HSE06 run on Li2RhO2F in P-3m1 finished: calculated bandgap = 3.7 eV
HSE06 run on cadmium carbodiimide in R-3m, (11-20) biaxial strain, ε∥ = +1.6%, ε⊥ = 0 finished: calculated bandgap = 3.5 eV
HSE06 run on Al3BAs4 in Pmm2, in the Al3BP4 lattice finished: calculated bandgap = 1.2 eV
MS1 run on sodium ozonide in P2_1 finished: calculated bandgap = 0.0 eV
HSE06 run on TaPdCu in P-6m2 finished: calculated bandgap = 0.0 eV
GGA-PBEsol run on NbMo2 in Cmme finished: calculated bandgap = 0.0 eV
rSCAN run on CdTl4Sb4Se in R3m finished: calculated bandgap = 0.0 eV
GGA-PBEsol run on CuIn4AlSe8 in P-42m finished: calculated bandgap = 0.3 eV